Calculated properties

| formula | space group | case | functional | remark | result |
|---|---|---|---|---|---|
| rhombohedral Al2InSc2N5 | R-3m | - | PET-MAD-S 1.6 (machine-learned potential) | without LO-TO splitting | highest optical phonon frequency at Γ 728 cm^-1 |
| tetragonal ZrSi2 (zirconium disilicide) | I4/mmm | - | PBEsol | - | basal-plane resistivity scaling figure of merit (ρ0λ) 7.575 10⁻¹⁶ Ω m²; ρ0 × λ (∥ c) 7.951 10⁻¹⁶ Ω m²; energy relative to the Cmcm phase 270.4 meV/atom |
| triclinic InScNa2I4Br2 | P-1 | - | r²SCAN | - | hole effective mass (harmonic mean over directions) 1.402 mₑ |
| monoclinic SnBr2 (tin(II) bromide) | C2/m | uniaxial [100] strain of -1.5% | rVV10 | - | lowest q = 0 optical phonon frequency ν_opt (minus sign if imaginary) 24.03 cm^-1 |
| orthorhombic PtAsO2F6 | Cmmm | - | PBEsol | - | magnetic moment 0.09 μB/atom |
| tetragonal AlZrSc2N | P4/mmm | - | PBEsol | - | volume per atom 16.8 Å^3/atom |
| tetragonal Hg3CdTe4 | I-42m | +4.5% [001]/[110] shear strain | PET-OMat-S (machine-learned potential) | without LO-TO splitting | highest optical phonon frequency at Γ 136 cm^-1 |
| cubic MnCr2Ta | F-43m | - | MACE-MPA-0 (machine-learned potential) | - | K0 210 GPa |